Task: estimate the r²SCAN result for monoclinic Zn<sub>2</sub>AgCuRb<sub>2</sub>Se<sub>4</sub> (No. 12) (uniaxial ε_[100] = -2.4%, ε<sub>⊥</sub> = 0) (remark: without LO-TO splitting).
Answer: highest optical phonon frequency at Γ 315 cm^-1

Q: What does r²SCAN give for rhombohedral CrYF<sub>6</sub> (No. 148) (-3% biaxial strain parallel to (0001)) (remark: without LO-TO splitting)?
A: The highest optical phonon frequency at Γ is 632 cm^-1.

Q: What does GGA-PBEsol give for rhombohedral AlGa<sub>3</sub>N<sub>4</sub> (No. 160) (remark: without LO-TO splitting)?
A: The highest optical phonon frequency at Γ is 763 cm^-1.

Q: What does PET-OMAD-S (machine-learned potential) give for tetragonal SnMgLi<sub>2</sub>Se<sub>4</sub> (No. 82) (remark: without LO-TO splitting)?
A: The highest optical phonon frequency at Γ is 349 cm^-1.

Q: What does r²SCAN give for PdNiGe (P4/nmm) (+1.5% biaxial strain in the (110) plane, other dimensions held) (remark: without LO-TO splitting)?
A: The highest optical phonon frequency at Γ is 281 cm^-1.

Q: What does r²SCAN give for monoclinic PtSn<sub>2</sub>HfS<sub>8</sub> (No. 12) (remark: without LO-TO splitting)?
A: The highest optical phonon frequency at Γ is 341 cm^-1.

Q: What does GGA-PBEsol give for tetragonal AlBAs<sub>2</sub> (No. 115) (remark: without LO-TO splitting)?
A: The highest optical phonon frequency at Γ is 606 cm^-1.

Task: estimate the GGA-PBEsol result for SbInO3 (Pna21) (remark: without LO-TO splitting).
Answer: highest optical phonon frequency at Γ 579 cm^-1

Task: estimate the MACE-MPA-0 (machine-learned potential) result for rhombohedral Sn<sub>2</sub>Si<sub>7</sub>C (No. 160) (-1.5% biaxial strain parallel to (0001)) (remark: without LO-TO splitting).
Answer: highest optical phonon frequency at Γ 575 cm^-1

Task: estimate the MACE-MPA-0 (machine-learned potential) result for rhombohedral ZrLaN<sub>2</sub> (No. 166) (remark: without LO-TO splitting).
Answer: highest optical phonon frequency at Γ 491 cm^-1

Q: What does r²SCAN+rVV10 give for PtSBr2 (P21/m) (+2% biaxial strain in the (100) plane) (remark: without LO-TO splitting)?
A: The highest optical phonon frequency at Γ is 385 cm^-1.

Task: estimate the PET-OMat-S (machine-learned potential) result for Ni4Sn5Ge3 (P-43m) (+0.8% uniaxial strain along [001]) (remark: without LO-TO splitting).
Answer: highest optical phonon frequency at Γ 202 cm^-1